Calculations on CuGaI4 (space group I-4) with r2SCAN+rVV10 yield a net moment of 0.00 μB/atom.